According to MACE-MPA-0 (machine-learned potential), CuAu-I-type GaAs0.5Sb0.5 (+2.4% (001) biaxial strain) (remark: without LO-TO splitting) has a highest-frequency Γ mode without LO–TO splitting of 218 cm-1.
At the PBE level, tetragonal LaMnZn2 (#123) (under uniaxial strain of -3% in the [100] direction) shows a density of states N(E) averaged over approximately E_F ± 0.2 eV of 0.775 states/eV per atom, a degree of spin polarisation around E_F of -9.30 % and a highest spin moment of any atom of 3.327 μB.